At the r2SCAN level, monoclinic Sr3CuPtO6(11-1) (C2/c) (terminated by Sr over Sr and 2 O, from the bulk band edges) shows an ionization potential (IP) of 3.06 eV.
At the r2SCAN level, the O_{C}–B_{C} center in 4H-SiC shows an association energy (isolated defects minus complex) for (B_{C}–O_{C})[+] formed from B_{C}[-] + O_{C}[2+] of 1.07 eV, an association energy (isolated defects minus complex) for (B_{C}–O_{C})[0] formed from B_{C}[-] + O_{C}[+] of 0.72 eV and an association energy (isolated defects minus complex) for (B_{C}–O_{C})[-] formed from B_{C}[-] + O_{C}[0] of 0.43 eV.
According to r2SCAN, orthorhombic La3GaO6(110) (Cmc21) (terminated by O over La, O and Ga, from the bulk band edges) has an electron affinity χ of 0.64 eV.
According to r2SCAN, tetragonal LaAgOS(001) (P4/nmm) (terminated by a half-occupied layer of Ag over S, from the bulk band edges) has an ionization potential (IP) of 5.35 eV.
According to r2SCAN, monoclinic Ca5(BO3)3F(11-1) (Cm) (terminated by Ca2OF over O, from the bulk band edges) has an electron affinity χ of 0.31 eV.
At the HSE06 level, monoclinic Cs2RbFe(CN)6(010) (P21/c) (terminated by N (out of CN2) over CN (out of CN2), C, Cs, N, C, RbFe, C, N, Cs, C, CN2, CN2 and C, from the bulk band edges) shows an ionization potential (IP) of 7.86 eV.
According to HSE06, P on Al's site in GaAl3P4 (P-43m) has a PL FWHM (300 K, hole capture, initial charge +1) of 0.31 eV.
At the HSE06 level, the Te_{Sb}–Si_{Sb} center in GaSb shows an association energy (isolated defects minus complex) for Fermi energy at the valence band edge of 0.23 eV, an association energy (isolated defects minus complex) for Fermi energy at mid-gap of 0.23 eV, an association energy (isolated defects minus complex) for Fermi energy at the conduction band edge of 0.23 eV and an association energy (isolated defects minus complex) for neutral pair from neutral constituents of 0.99 eV.
According to HSE06, a randomly substituted solid solution of AlxB1−xN (x = 0.867) (P63mc) has a calculated band gap with SOC of 5.76 eV and a calculated Eg bowing factor of 3.80 eV.
At the r2SCAN with HSE06 band edges level, the point defect Vac_{Ba} in monoclinic Ba6Sc2Al4O15 (P2/c) (site 4g at 0.03 0.25 0.59) (remark: further charges may be stable) shows a zero-phonon line for electron capture in charge state -1 of 4.08 eV, a lattice relaxation energy for electron capture by the -1 charge state of 1.44 eV, a mean phonon energy Eph for capture of an electron by the -1 charge state of 56 meV, a lower bound on the electron–phonon coupling strength (Huang–Rhys S) for electron capture at defect charge -1 of 25.9, a classical barrier height Eb for radiationless electron capture at defect charge -1 of 1.20 eV and a peak photon energy emitted if electron capture by the -1 charge state is radiative of 2.64 eV.
According to r2SCAN with HSE06 band edges, the point defect Sc_{i} in spinel MgSc2Se4 (Fd-3m) has a (3+/2+) defect level above the top of the valence band of 1.28 eV, a (3+/2+) defect level below the bottom of the conduction band of 0.75 eV, a (2+/+) defect level above the top of the valence band of 1.71 eV, a (2+/+) defect level below the bottom of the conduction band of 0.33 eV, a (+/0) defect level above the top of the valence band of 1.98 eV and a (+/0) defect level below the bottom of the conduction band of 0.05 eV.
According to r2SCAN, Na2OsO4 (P-62m) has a minimum osmium–oxygen bond distance d_min of 1.78 Å and a minimum sodium–oxygen bond distance d_min of 2.26 Å.
According to r2SCAN+U, tetragonal ZnV2O4 (I41/a) has a formation energy per atom of -2.34 eV/atom.
According to r2SCAN with HSE06 band edges, the point defect Vac_{Ag} in α-AgI3O8 (site 2a at 0 0 0) (remark: further charges may be stable) has an unpaired electron number in the q = 0 state of 1 and an unpaired electron number in the q = -1 state of 0.00.
According to HSE06, a random alloy of Y0.738La0.262OF (P4/nmm) has a calculated band gap Eg of 6.28 eV.
At the r2SCAN level, double perovskite Ba2ScNbO6(111) (terminated by a half-occupied layer of Sc over BaO3) shows a surface formation energy of 1.59 J/m2.
At the HSE06 level, the point defect H_{i} in rhombohedral Y3IrO6 (R-3) shows a (+/-) defect level above the top of the valence band of 1.78 eV and a (+/-) defect level below the bottom of the conduction band of 2.07 eV.
According to HSE06, the (0001) surface of Ba2InAlO5 (P63/mmc) (ending in Al over 3 O, from the bulk band edges) has an electron affinity χ of 1.90 eV.
At the r2SCAN+rVV10 level, orthorhombic Cr2Se2IBr (Pmm2) shows a magnetic moment on the iodine atom of -0.03 μB.
According to r2SCAN+U, triclinic Ca5FeSi6O18(001) (P-1) (terminated by Si over 2 O, from the bulk band edges) has an ionization potential (IP) of 5.63 eV.
At the r2SCAN with HSE06 band edges level, Bi on Pb's site in pre-perovskite PbTiO3 (I4/m) (in the growth that favours it most) (remark: further charges may be stable) shows an energy of defect formation with the Fermi level at the gap centre of -0.44 eV.
At the HSE06 level, silicon diffusing interstitially in ordered ferroelectric HfZrO4 (Pc) (4+ charge state) shows a ΔEm ([1 0 0] direction) of 2.06 eV.
According to r2SCAN, a randomly substituted solid solution of (TixMg1−x)2Rh (x = 0.238) (I4/mmm) has a volume of 16.7 Å³/atom.
At the HSE06 level, tetragonal La2Zn2SbAsO2(100) (P4mm) (terminated by LaZnAsO over LaZnSbO, from the bulk band edges) shows an electron affinity χ of 2.49 eV.
According to r2SCAN, monoclinic Rb2LiLa(BO3)2(010) (P21/c) (terminated by 2 O over B) has a height of occupied surface states above the valence-band maximum (VBM) of 1.17 eV, an onset of empty surface states below the bulk CB edge of 0.54 eV and a tensile surface stress τ averaged over in-plane directions of -0.1 N/m.
According to r2SCAN, the Ge_{C}–Ge_{C} center in cubic diamond (C) has an association energy (isolated defects minus complex) for (Ge_{C}–Ge_{C})[0] formed from Ge_{C}[0] + Ge_{C}[0] of -2.74 eV.
According to r2SCAN, V2CAs MAX phase(10-11) (terminated by V over C and, on the other side, terminated by As over V and C) has an averaged surface energy E_surf of 1.79 J/m2 and an azimuthally averaged mean surface stress (tensile > 0) of 2.7 N/m.
At the r2SCAN+rVV10 with HSE06 band edges level, the point defect Si_{Ga} in monoclinic CuGaTeSe (Cc) (remark: further charges may be stable) shows a 0–0 transition energy for hole capture starting from charge state -1 of 1.15 eV, a Franck–Condon relaxation energy on hole trapping by the -1 charge state of 0.50 eV, an emission peak energy for radiative hole capture in charge state -1 of 0.65 eV and a PL FWHM (300 K, hole capture, initial charge -1) of 0.38 eV.
According to r2SCAN with HSE06 band edges, the point defect S_{O} in post-aragonite BaCO3 (site 4e at 0.25 0.55 0.63) (remark: further charges may be stable) has an unpaired electron number in the q = +1 state of 1 and an unpaired electron number in the q = 0 state of 0.00.
According to HSE06, the Na_{i}–C_{O} center in alpha-quartz SiO2 (P3221) (remark: shallow levels aren't counted) has a minimum stable charge of -1 e.
According to r2SCAN with HSE06 band edges, the point defect Vac_{N} in orthorhombic InGa2N3 (Cmc21) (site 4a at 0 0.19 0.59, in equilibrium with the phases into which the crystal would decompose) has a formation energy in the +3 charge state with the Fermi level at the valence band maximum of -0.20 eV, a formation energy in the +2 charge state with the Fermi level at the valence band maximum of 0.04 eV, a formation energy in the +1 charge state with the Fermi level at the valence band maximum of 0.30 eV and a formation energy in the 0 charge state with the Fermi level at the valence band maximum of 2.45 eV.
At the r2SCAN level, trigonal MnFeGe(0001) (P-3m1) (terminated by Ge over Fe) shows a WF of 4.60 eV.